Simulation summary

Q: What does r²SCAN give for ordered CdS<sub>0.5</sub>Se<sub>0.5</sub> (R3m) (under biaxial strain of +3% in the (0001) plane, other dimensions fixed)?
A: The mean distance to the nearest neighbour is 2.622 Å, the shortest distance from S to its first shell of neighbours is 2.582 Å and the longest distance from S to its first shell of neighbours is 2.637 Å.

Q: What does r²SCAN give for Nb<sub>2</sub>Si (I4/mcm) (in the Mo<sub>2</sub>Si lattice)?
A: The mean distance to the nearest neighbour is 2.515 Å and the mean distance from the Nb site to its 15 nearest neighbours is 2.912 Å.

Task: estimate the HSE result for RaSrSeTe (R3m) (on the lattice of BaSrSeTe).
Answer: mean distance to the nearest neighbour 3.256 Å and mean distance from the Ra site to its 6 nearest neighbours 3.424 Å

Q: What does r²SCAN give for CaAu<sub>2</sub>Si (R-3m) (in the CaCu<sub>2</sub>Si lattice)?
A: The mean distance to the nearest neighbour is 2.588 Å and the mean distance from the Au site to its 6 nearest neighbours is 2.652 Å.

Q: What does GGA-PBEsol give for LaAu<sub>2</sub>Cd<sub>2</sub> (I4/mmm) (in the LaAu<sub>2</sub>Ag<sub>2</sub> lattice)?
A: The mean distance to the nearest neighbour is 2.828 Å and the mean distance from the Cd site to its 8 nearest neighbours is 2.822 Å.

Task: estimate the rVV10 result for GeSe2 (R-3m) (on the lattice of HfSe2).
Answer: mean distance to the nearest neighbour 2.670 Å and mean distance from the Ge site to its 6 nearest neighbours 2.670 Å

Q: What does GGA-PBEsol give for LaPd<sub>2</sub>Pt<sub>2</sub>Ag (Imm2) (in the SrPd<sub>2</sub>Pt<sub>2</sub>Ag lattice)?
A: The mean distance to the nearest neighbour is 2.811 Å and the mean distance from the La site to its 16 nearest neighbours is 3.167 Å.

Task: estimate the r²SCAN result for In<sub>4</sub>N<sub>2</sub>PAs (Pm) (strained +2.25% in shear between [010] and [001]).
Answer: mean distance to the nearest neighbour 2.280 Å, shortest distance from In to its first shell of neighbours 2.166 Å and longest distance from In to its first shell of neighbours 2.574 Å

Task: estimate the r²SCAN result for CuInTe2 (I-42d) (+3.6% shear strain between [110] and [001]).
Answer: mean distance to the nearest neighbour 2.637 Å, shortest distance from In to its first shell of neighbours 2.814 Å and longest distance from In to its first shell of neighbours 2.840 Å

Q: What does GGA-PBEsol give for PbSi<sub>3</sub>CGe<sub>3</sub> (Amm2) (in the SnSi<sub>3</sub>CGe<sub>3</sub> lattice)?
A: The mean distance to the nearest neighbour is 2.234 Å and the mean distance from the Pb site to its 4 nearest neighbours is 2.715 Å.

Task: estimate the r²SCAN result for Sc<sub>2</sub>InAlN<sub>4</sub> (R3m) (under biaxial strain of +2.25% in the (0001) plane, other dimensions fixed).
Answer: mean distance to the nearest neighbour 2.230 Å, shortest distance from N to its first shell of neighbours 2.156 Å and longest distance from N to its first shell of neighbours 2.349 Å

Q: What does GGA-PBEsol give for MgHg<sub>3</sub>S<sub>3</sub>Se (R3m) (in the CdHg<sub>3</sub>S<sub>3</sub>Se lattice)?
A: The mean distance to the nearest neighbour is 2.544 Å and the mean distance from the Mg site to its 4 nearest neighbours is 2.505 Å.

Q: What does r²SCAN give for Sn<sub>3</sub>Ge<sub>2</sub>C (I-4m2) (+2% axial strain along [001] at fixed cross-section)?
A: The mean distance to the nearest neighbour is 2.478 Å, the shortest distance from Sn to its first shell of neighbours is 2.349 Å and the longest distance from Sn to its first shell of neighbours is 2.615 Å.

Q: What does HSE give for ilmenite-type CaSnO<sub>3</sub> (-3% axial strain along [11-20] at fixed cross-section)?
A: The mean distance to the nearest neighbour is 2.074 Å, the shortest distance from Ca to its first shell of neighbours is 2.250 Å and the longest distance from Ca to its first shell of neighbours is 2.456 Å.

Task: estimate the HSE result for NaLi<sub>3</sub>B<sub>2</sub>F<sub>10</sub> (C2/m) (under biaxial strain of +1% in the (001) plane, other dimensions fixed).
Answer: mean distance to the nearest neighbour 1.621 Å, shortest distance from F to its first shell of neighbours 1.391 Å and longest distance from F to its first shell of neighbours 2.002 Å

Task: estimate the r²SCAN result for MgCdSc<sub>8</sub>Zr<sub>2</sub> (I4/mmm) (under biaxial strain of +1.6% in the (110) plane, other dimensions fixed).
Answer: mean distance to the nearest neighbour 3.200 Å, shortest distance from Mg to its first shell of neighbours 3.169 Å and longest distance from Mg to its first shell of neighbours 3.290 Å